Within r²SCAN+rVV10 with HSE06 band edges, the HfSiO4(101)/Ga2AsP(112) [zincblende (110)] interface is found to have a valence band offset (HfSiO4 relative to Ga2AsP) of -2.42 eV and a conduction band offset (HfSiO4 relative to Ga2AsP) of 3.11 eV.